DFT results

At the optB86b-vdW level, As1 P1 Sn1 Zn1 (Cc, #9) (remark: doubtful: it includes the strain energy of another functional's geometry) shows a ZnSnAs2–ZnSnP2 mixing energy (I-42d endmembers as reference) of 2.566 meV/atom.